Computed values

With r²SCAN, we obtain for HfTi2V6Mn3 (space group Immm) (-3.6% biaxial strain in the (001) plane, other dimensions held) (remark: without LO-TO splitting) a top zone-centre optical mode of 339 cm⁻¹.
With GGA-PBEsol, we obtain for ScGeNO2 (space group Imma) (remark: without LO-TO splitting) a top zone-centre optical mode of 747 cm⁻¹.